Calculated properties

rev-vdW-DF2//r2SCAN+rVV10 predicts that the ligand transfer O* + TiF4 → O-TiF3* + F*, which hands F to a top Mo atom (originally bonded to 6 O) on bare α-MoO3(010) (1.29 nm² cell) (remark: not checked against measurements; a lower path may exist; the slab may be too thin) has a ΔE‡ relative to the adsorbed state of 0.89 eV, a transition-state energy relative to the separated reactants of 0.62 eV, an energy barrier for the back reaction of 0.07 eV and an overall barrier (largest rise from any state to a later one) of 0.89 eV.
PBEsol + Boltzmann transport with a constant relaxation time gives B2 MgAg (r2SCAN-optimized geometry) (remark: the same calculation in r2SCAN missed its lab check on Hall coefficients for a constant mean free path) a low-field Hall coefficient R<sub>0</sub> at T = 295 K of -0.068 ×10⁻¹⁰ m³/C.
PBE0-D3(BJ)/SMD//B3LYP-D4 with 12 explicit outer waters predicts that the aqueous equilibrium [MoF(H2O)5]²⁺ + F⁻ ⇌ [MoF2(H2O)4]⁺ + H2O (remark: the same calculation in ωB97M-V/SMD missed its lab check; the method's mean absolute error on like measurements is 2.2 log units) has a lg K for complex formation at 25 °C of 2.7.
transition-state theory on HSE06-D3(BJ)//r2SCAN+rVV10 predicts that the reaction O-Hf(NEt2)3* → O-HfH(NEt2)2* + EtN=CHMe (β-hydride elimination; following O-H* + Hf(NEt2)4 → O-Hf(NEt2)3* + HNEt2; the grafted Hf is bonded to one O and one OH of the surface) on hydroxylated (101) surface of α-cristobalite SiO<sub>2</sub>, 4.9 OH nm⁻², all single silanols (in-plane supercell area 1.63 nm²) (remark: not checked against measurements; the products lie above the transition state) has a log10 of the rate constant in s⁻¹ at 100 °C of -10.6, a log10 of the rate constant in s⁻¹ at 200 °C of -5.7, a log10 of the rate constant in s⁻¹ at 300 °C of -2.4 and a log10 of the rate constant in s⁻¹ at 400 °C of -0.2.
r2SCAN meta-GGA gives a regular Al-O bond near the interface of amorphous HfO2 on amorphous Al2O3 (0.3 Å into the amorphous Al2O3 from interface 2, total charge 0, reaction: among the atoms of Al-O + H2, a step that breaks H-H and forms Hf-H, Hf-H and O-H) (remark: one path at one site in one model; a more direct path may be much lower; not checked against measurements) a saddle-point energy relative to the neutral site and H<sub>2</sub> at infinite separation of 2.02 eV.
r2SCAN-D4//ωB97X-D3(BJ) predicts that gaseous C6H5Cl (name: chlorobenzene) (remark: not checked against measurements; the ion is at best metastable) has an adiabatic electron affinity (anion optimises to a greatly stretched structure) of -0.12 eV and a VDE at the anion's greatly elongated equilibrium geometry of 2.39 eV.
r2SCAN meta-GGA predicts that a Ni interstitial (Ni<sub>i</sub>) in GaN (remark: a lower state may be missing) has a number of singly occupied orbitals in the +2 charge state of 2, a number of singly occupied orbitals in the +1 charge state of 1, a number of singly occupied orbitals in the 0 charge state of 0.0, a μ_Ni in the PAW sphere at defect charge state q = +2 of 1.37 μB and a μ_Ni in the PAW sphere at defect charge state q = +1 of 0.74 μB.
r2SCAN-D4//ωB97X-D3(BJ) predicts that the gas-phase dissociation Sn(OH)(Me-amd) → Sn(Me-amd) + OH (Me-amd: N,N'-dimethylacetamidinato) (remark: not checked against measurements) has a bond cleavage energy at 0 K of 3.83 eV.
ωB97M-V//ωB97X-D3(BJ) gives the gas-phase dissociation Hhfac → CF3CCHC(O)CF3 + OH (parent molecule: hexafluoroacetylacetone (enol)) (remark: not checked against measurements) a bond cleavage energy at 0 K of 5.23 eV.
HSE06 hybrid DFT gives the vacancy-vacancy pair (VO–VO) in hexagonal La<sub>2</sub>O<sub>3</sub> (space group P-3m1) (charge +1, spin 1/2, on the O site with 6 La at a mean 2.73 Å and the O site with 4 La at a mean 2.39 Å, about Cs symmetry, nucleus: La with 5 O at 2.32 to 2.77 Å, 4.09 Å from the atom with the most spin, mean of 2 alike) (remark: hardly checked against measurements for such a metal; the orbital term is left out, and may be large; the isotropic part lacks core polarization) a ¹³⁹La isotropic hyperfine coupling constant of -28.3 MHz and a ¹³⁹La dipolar hyperfine term A<sub>dip</sub> (A∥ = A<sub>iso</sub> + 2A_dip) of 23.8 MHz.
one-shot HSE06 on r2SCAN+rVV10 orbitals and geometries predicts that a substrate-free Hf<sub>0.5</sub>Zr<sub>0.5</sub>O<sub>2</sub> film 6 cation layers thick, cut parallel to the (010) plane of the monoclinic P21/c crystal (alternating planes of hafnium and zirconium, 1 by 2 cell, pristine surfaces) (remark: not checked against measurements) has a surface energy σ (mean of both faces) of 1.35 J/m² and a ΔE vs. bulk monoclinic (P21/c) of 374.2 meV per cation.
HSE06 on r2SCAN+rVV10 geometries gives Ca+Zr co-substituted rocksalt Al<sub>0.75</sub>Sc<sub>0.25</sub>N (cation-site fractions: 2.08% Ca, 2.08% Zr) (unstressed, disorder represented by a single Al<sub>34</sub>Sc<sub>12</sub>ZrCaN<sub>48</sub> quasirandom cell) (remark: this method missed its lab check) a calculated energy gap (counting any defect levels) of 2.56 eV.
LAK on r2SCAN geometries predicts that a Ga atom (bonded to 4 O; 1.72 Å from the defect) at an O vacancy (charge +2; the missing O was bonded to 1 In and 2 Ga; nearest metals Ga at 1.7 Å, Ga at 2.1 Å, In at 2.8 Å, Zn at 3.0 Å and Ga at 3.4 Å) in amorphous InGaZnO_x (In/Ga/Zn molar ratio 1/4/1) (remark: such values missed their lab check; a learned potential made the glass) has a ⁷¹Ga quadrupole coupling C_Q (eQV_zz/h) of -15.5 MHz.
r2SCAN meta-GGA gives an O atom (bonded to 3 In; 3.91 Å from the defect) at interstitial H (charge +1; as a hydroxyl; nearest metals Ga at 2.3 Å, Ga at 2.3 Å, Ga at 2.5 Å, Ga at 2.9 Å and In at 3.2 Å) in amorphous oxide of In and Ga in the atomic ratio 1:1 (remark: such values missed their lab check; a learned potential made the glass) a nuclear quadrupole coupling constant C_Q of ¹⁷O of 5.28 MHz and an EFG asymmetry parameter η of 0.48.
r2SCAN meta-GGA gives oxygen vacancy near the a-ZrO<sub>2</sub>/a-SiO<sub>2</sub> interface (a-ZrO<sub>2</sub> side, 2.7 Å from interface 1, site with 3 Zr nearest neighbors) (remark: one site in one model; the glass itself may hold the carrier; includes a wider rearrangement of the stack; not converged with the cell's size; the same calculation in HSE06 missed its lab check) a (+1/0) charge transition level above the a-ZrO<sub>2</sub> VBM of 3.89 eV.
r2SCAN+rVV10 predicts that the etch step *PtCl + *Cl → PtCl2(g) (the Pt is an adatom, and takes Cl from the terrace) on Pt(111) with a terrace Cl density of 3.7 per nm² (1.07 nm² slab cell) (remark: not checked against measurements; a higher saddle may lie on the way; its electronic state is in doubt; the saddle may be that of another motion) has a barrier height of 0.14 eV and an E<sub>TS</sub> − E<sub>products</sub>(ads) of 0.39 eV.
r2SCAN ΔSCF on r2SCAN+rVV10 geometries gives a surface Co atom (bonded to 7 Si, and to C of the adsorbate; 0.4 Å below the adsorbate-free surface's top heavy atom) beside intact adsorbed CF2 on clean CoSi<sub>2</sub>(111) with the surface stacking sequence Si/Co/Si (adsorbed at an areal density of 0.91/nm²) (remark: its lab check passed, but had no case like this; its calibration, in a metal, may not carry over; at best metastable, as a reacted form is lower) a BE(Co 2p3/2) relative to the Fermi edge with single-line experimental calibration of 778.51 eV.
GGA-PBEsol gives a cell of 16 MgO formula units in the NaCl structure with 2 Be substituting for Mg (single quasirandom P1 structure, (001) thin film at a biaxial misfit strain of -2%, pseudocubic lattice parameters a ≤ b) (remark: not checked against measurements) a length of lattice vector a of 4.101 Å, a unit-cell dimension b of 4.115 Å, a unit-cell dimension c of 4.241 Å, a V<sub>cell</sub>/Z of 17.89 Å3 and a maximum lattice angle deviation from 90° of 0.5 deg.
LAK on r2SCAN geometries gives a Zn atom (bonded to 4 O; 3.74 Å from the defect) at an O vacancy holding one H (charge +1; as H on metal; the missing O was bonded to 1 In, 1 Ga and 1 Zn; nearest metals In at 2.1 Å, Zn at 2.4 Å, Ga at 3.3 Å, In at 3.5 Å and Zn at 3.7 Å) in InGaZnO<sub>4</sub> (amorphous, low density, 5.24 g/cm³) (remark: such values missed their lab check; a learned potential made the glass; includes a lasting rearrangement of the glass; the sign means little, as η is near 1) a ⁶⁷Zn quadrupolar coupling constant C_Q of 18.2 MHz.
RPBE-D3//r2SCAN+rVV10 gives H2O2 adsorbed on bare monoclinic HfO2(-111) (coverage 0.76 per nm², reacted: split into O2H (on Hf) and H (on O), 1 O-H bond opened) (remark: other products may be lower) a ΔE<sub>ads</sub>, reactive, from the gas phase (exothermic < 0) of -1.59 eV.
CCSD(T)//ωB97X-D3(BJ) predicts that the gas-phase bond fission of IrCl2Br yielding IrCl2 + Br (remark: not checked against measurements) has a bond cleavage energy at 0 K of 1.97 eV.
transition-state theory on r2SCAN+rVV10 predicts that (ethylcyclopentadienyl)(pyrrolyl)ruthenium adsorbed on bare molybdenum(110) (A = 1.12 nm², P = 10 Pa) (remark: the adsorbed molecule has a nearly broken bond) has a log10(equilibrium coverage) of the molecularly adsorbed species at 250 °C, as a fraction of sites and with reactions neglected of 0.0.
GGA-PBEsol predicts that AlN in the flat-layer P6_3/mmc-type hexagonal structure (planarity imposed), with Mg on 25% and Hf on 25% of cation sites (unstressed, disorder represented by a single Al<sub>24</sub>Mg<sub>12</sub>Hf<sub>12</sub>N<sub>48</sub> quasirandom cell) (remark: not checked against measurements) has a unit-cell dimension a of 3.490 Å and a cell length c of 4.318 Å.
r2SCAN+rVV10//rev-vdW-DF2 gives the surface reaction SiH<sub>2</sub>CH<sub>2</sub>CHCH<sub>2</sub>_ads → SiHCH<sub>2</sub>CHCH<sub>2</sub>_ads + H_ads on CoSi(100), Co/Si termination (remark: the same calculation in rev-vdW-DF2 missed its lab check; the slab's lower magnetic state isn't used; the top lies below the separated reactants or products) an energy barrier for the surface reaction from the adsorbed initial state of 0.24 eV.
r2SCAN meta-GGA gives Mo at the Zr position (MoZr) in Pb<sub>2</sub>ZrTiO<sub>6</sub> (space group R3m) (remark: this charge state isn't settled) a molybdenum Bader net charge at a total defect charge of -4 of 1.69 e.
HISS predicts that an Au interstitial (Au<sub>i</sub>) in Si (spin-polarized, total moment 1 μB at charge state 0 and 0 μB at charge state -1, not the lowest-energy structure but a metastable one at charge state 0) (remark: one charge is never the lowest (negative U); such values missed their lab check) has an E<sub>abs</sub> for electron photoemission to the conduction band from q = -1 (vertical) of 0.99 eV and an E<sub>em</sub> for hole capture at q = -1 (vertical, if radiative) of 0.44 eV.
r2SCAN meta-GGA predicts that Zr at the Σ11 (113)[1-10] symmetric tilt grain boundary in fcc Cu (substituting on the most compressed Cu site, one solute atom per 0.85 nm²) (remark: this method missed its lab check) has a solute binding energy relative to a substitutional site in bulk Cu, negative if bound of -0.01 eV.
ωB97X-D3(BJ) predicts that gaseous 1,3,5-C6H3F3⁻ (doublet, anion of: 1,3,5-trifluorobenzene) (remark: the ion is at best metastable) has a least positive Hirshfeld partial charge among the fluorine atoms of -0.19 e, a most positive Hirshfeld charge on a single F atom of -0.12 e, a lowest Hirshfeld charge on any C atom not bonded to H of -0.10 e, a highest Hirshfeld charge among C atoms not bonded to H of 0.00 e, a minimum Hirshfeld charge on a single CH group of -0.18 e and a max. signed Hirshfeld charge on one CH group of -0.15 e.
RPBE//rev-vdW-DF2 gives MoO<sub>2</sub>Br adsorbed on (112)-oriented, Si-terminated tetragonal MoSi<sub>2</sub> after prior adsorption of 12.1 O atoms/nm² (slab cell with a surface area of 1.24 nm²) (remark: the same calculation in rev-vdW-DF2 missed its lab check on clean surfaces; the surface itself rearranges; the layer has a lower arrangement that the search missed; may include a further rebuilding of the surface) an adsorbate binding energy (negative = attractive) of -1.27 eV and an E<sub>ads</sub> − E<sub>ads</sub>(clean surface), positive if weaker of 2.34 eV.
r2SCAN ΔSCF predicts that the O atom (of those within 4 Å) whose 1s level changes most at an O vacancy holding one H (charge -1; with two electrons trapped on metals) in amorphous InGaZnO_x (In/Ga/Zn molar ratio 3/1/1) (remark: not checked against measurements; a learned potential made the glass; without the cell's charged background, about 0.2 eV higher per unit of positive charge; most sites may ionize in a larger cell; some sites include a lasting rearrangement of the glass; most sites are probably less stable than at charge +1) has a mean O 1s binding energy of 9 sites minus that of all O atoms in the defect-free film of -0.45 eV, a lowest of 9 site-resolved oxygen 1s binding-energy shifts, with the oxygen mean in the defect-free film taken as zero of -1.32 eV and an E<sub>b</sub>(O 1s, highest of 9 sites) − E<sub>b</sub>(O 1s, defect-free film mean) of 0.32 eV.
HSE06 (relaxed in HSE06) predicts that substitutional N on the O site in amorphous In-Ga-O (In:Ga = 2:1) (O site originally coordinated by four In atoms at 2.14, 2.16, 2.20 and 2.38 Å) (remark: a learned potential made the glass; not checked against measurements, and a related check on crystals missed; one site in one model) has a correlation energy U including structural relaxation of -0.72 eV.
r2SCAN meta-GGA gives a Zn atom (bonded to 4 O; 3.02 Å from the defect) at interstitial H (charge -1; as H on metal; nearest metals Ga at 1.5 Å, Ga at 2.3 Å, Zn at 2.5 Å, Zn at 3.0 Å and Ga at 3.1 Å) in amorphous InGaZnO_x (In/Ga/Zn molar ratio 1/1/4) (remark: such values missed their lab check; a learned potential made the glass; usually not the lowest form at this charge) a ⁶⁷Zn quadrupolar coupling constant C_Q of 23.9 MHz and an EFG asymmetry parameter η of 0.82.